We ran GGA-PBEsol on Cu2CdSiSeTe3 (Cm) and found that its cell volume per atom is 25.9 A^3/atom.
When YGaF6 (Fm-3m) (+2% biaxial strain in the (001) plane) is calculated with WC, the computed direct band gap is 6.496 eV.
When EuSb2O4I (P4/mmm) is calculated with GGA-PBEsol, the net magnetic moment μ is 0.75 μB/atom.
We ran HSE06 on MgGaAsO (Pca2_1) and found that its ΔH_f is -1.33 eV/atom.